Simulation summary

Calculations on an ordered monolayer of the carboxylic acid C12H25NO2 (R-COOH → RCOO* + ½ H2, R = 11-aminoundecyl) on pristine Cu(111) (3.64 molecules/nm², 1 per cell) with rev-vdW-DF2 (remark: not checked against measurements) yield a per-molecule reaction energy ΔEr (from the uncoated surface and gaseous reactant, ΔEr < 0 favorable) of -1.54 eV, a monolayer formation energy per unit area from the uncoated surface and the gas (negative if favourable) of -5.6 eV/nm² and a work function of the bare surface of 5.07 eV.